Within HSE06 ΔSCF on r²SCAN+rVV10 geometries, a Co atom (in C12H9Co2O6; bonded to 5 C and Co; one of 2 alike) of reacted dicobalt hexacarbonyl tert-butylacetylene (split into C12H9Co2O6 (on N and Si) and H (on N)) on clean β-Si₃N₄(0001) surface (coverage 0.67 per nm²) (remark: its lab check passed, but had no case like this; the surface is metastable, as it has a lower form; its calibration, in a metal, may not carry over; other products may be lower; less sure for a transition metal in a compound) is found to have a Co 2p3/2 core-level binding energy (CLBE, from the surface's pre-adsorption vacuum level, aligned to one measured peak) of 785.90 eV.
Within DFT-r2SCAN, MgZnO₂, Pmc2₁ phase, with 12.5% of Mg replaced by Nb (2.6 × 10^21 cm^-3) (ordered alloy, periodic array of neutral dopants, at the undoped r2SCAN lattice) (remark: not checked against measurements) is found to have a mean Δa/a0 (free cell) of 0.845 %, a relative change in the a lattice constant if the cell were allowed to relax of 1.633 %, a relaxed-cell strain along b of 1.358 %, a lattice strain Δc/c₀ at zero stress of -0.454 %, a relative change in lattice parameter per unit dopant concentration of 3.19 Å³ and a calculated strain-only band gap change ΔEg on doping of -0.052 eV.
Within DFT-PBEsol, the band of the torsion of CH3 bonded to N (mixed with the skeletal bend at Hf bonded to three N and two O; 3 modes per cell) at the reacting site after the step O-H* + Hf(NMe2)4 → O-Hf(NMe2)3* + HNMe2 on AlN(101̄0) surface with each top-layer Al capped by one OH and each top-layer N by one H (0.9 nm² cell) (remark: not checked against measurements; the product may have lower forms; less sure, as it couples to atoms that were held) is found to have an out-of-plane IR intensity per cell of 15 km/mol.
Na at an Nb site in a-Ni₆₀Nb₄₀ (mean over sites) was studied in PBEsol on r²SCAN geometries (remark: the same calculation in r2SCAN missed its lab check; a learned potential made the glass; only 1 site gave a value; sites were chosen for an easy hop of the host's atom), where its vacancy-hop activation energy relative to Nb self-diffusion (migration barrier difference minus binding energy) equals -0.53 eV.
A defect pair of strontium at the lanthanum position and hafnium at the aluminum position in rhombohedral lanthanum aluminate (in its lowest form at each charge) was studied in DFT-r2SCAN (remark: rough, as the host's stress is far from linear; not checked against measurements), where its lowest principal elastic dipole moment at charge 0 (positive sign: defect expands the lattice) equals 18.2 eV, its intermediate principal elastic dipole component, charge 0 (sign convention: positive = expansive) equals 19.1 eV and its largest principal value of the elastic dipole tensor in charge state 0 (positive for lattice expansion) equals 19.8 eV.
O-deficient, Ag-doped monoclinic HfO₂ (P21/c), 6.25% of cation sites holding Ag and 4.69% of O sites empty for charge neutrality (stress-free, one quasi-random Hf30Ag2O61 cell) was studied in DFT-HSE06, where its mean static relative permittivity at constant strain equals 16.5, its lowest principal static dielectric constant at constant strain equals 14.5, its median principal value of the static relative permittivity tensor, constant strain equals 17.2 and its largest principal low-frequency dielectric constant, clamped (fixed strain) equals 17.8.
oxygen vacancy near the interface of germanium (001) with HfO₂ (0.4 Å into the amorphous HfO2 from interface 1, the upper (001) face of Ge against HfO2) was studied in HISS (remark: one site in one model; one charge is only metastable; a nearby site is lower; a lower state of another sort isn't counted; includes a wider rearrangement of the stack; a lower structure may be missing; a broken-symmetry spin state; the same calculation in HSE06 missed its lab check), where its +2/0 CTL with respect to the VBM of Ge equals -0.06 eV.
An O atom (bonded to 2 In and 1 Zn; 3.33 Å from the defect) at interstitial H (charge -1; as a hydroxyl; nearest metals Zn at 2.4 Å, Zn at 2.5 Å, In at 2.9 Å, Zn at 3.0 Å and In at 3.1 Å) in amorphous In-Zn-O with In:Zn = 1:2 was studied in LAK on r²SCAN geometries (remark: such values missed their lab check; a learned potential made the glass; it may ionize in a larger cell; metals trap two of the electrons, and in HSE06 such forms are almost never as stable as charge +1; includes a lasting rearrangement of the glass), where its ¹⁷O C_Q equals 1.20 MHz.
the reaction AlH(CH₃)₂* → AlH(CH₃)* + CH₃* on Al/Rh-terminated RhAl(110) precovered with 5.9 Cl per nm² (1.01 nm² cell) was studied in rev-vdW-DF2 (remark: this method puts whole depositions too far uphill; a bond is so stretched that an adsorbate may be little more than its pieces; the layer rearranges into a higher form than its reference, and a lower one may exist; it may split as it lands), where its energy of reaction with all species adsorbed separately equals -0.08 eV.
the aqueous cleavage of the Ge-O bond of Ge(GeH3)(OH)2-OGeH3 (a cluster model of germanium's native oxide) by H2O2 (keeping its O-O bond) (3 further explicit waters, etchant at 1 mol/L, associative path) was studied in PBE0-D3(BJ)/SMD//B3LYP-D4 (remark: this method missed its lab check; in ωB97M-V/SMD it lies below a neighboring minimum, so is no barrier from that side), where its ΔG(separated reactants → TS1) for Ge-O formation with 2 H transfers at 25 °C equals 72.2 kJ mol⁻¹, its Gibbs free energy change from the isolated reactants to the second transition state (hydrogen transfer) at 25 °C equals 69.2 kJ mol⁻¹ and its ΔG(separated reactants → Ge-O cleavage TS3) at 25 °C equals 48.8 kJ mol⁻¹.
Within optB88-vdW//rev-vdW-DF2, AlH3(N(CH3)3) adsorbed on Al-terminated θ-CuAl2(001) precovered with 2.2 Me-amd per nm² (1.83 nm² cell, Me-amd: N,N'-dimethylacetamidinate) (remark: the same calculation in rev-vdW-DF2 missed its lab check on clean surfaces; the layer has a lower arrangement that the search missed) is found to have an adsorption energy ΔE_ads (exothermic negative) of -1.25 eV.
Within DD-PBE0 on HSE06 geometries, osmium at the aluminum position in α-alumina (space group R3̄c) (charge +1, spin 1, about C1 symmetry, nucleus: O with 3 Al at 1.87 to 2.04 Å and 1 Os at 1.94 Å, 1.94 Å from the atom with the most spin) (remark: not fully relaxed) is found to have an isotropic ¹⁷O hyperfine constant A_iso of -4.20 MHz, an anisotropic part b of the ¹⁷O hyperfine interaction (A∥ = a_iso + 2b) of 5.70 MHz and a spin density integrated over the atom's Voronoi cell of 0.134 electrons.